DFT results

compound & case & method & remark & ¹⁷O C_Q [MHz] & electric field gradient asymmetry parameter \\
\hline
amorphous InGaZnO4 (cooled at 3 K/ps) & O atom (bonded to 1 In and 2 Ga; 2.70 Å from the defect) at interstitial H (charge -1; as a hydroxyl; nearest metals Ga at 2.3 Å, Zn at 2.5 Å, Zn at 2.6 Å, In at 3.0 Å and Zn at 3.1 Å) & r²SCAN & such values missed their lab check; a learned potential made the glass; it may ionize in a larger cell; metals trap two of the electrons, and in HSE06 such forms are almost never as stable as charge +1 & 5.89 & 0.36 \\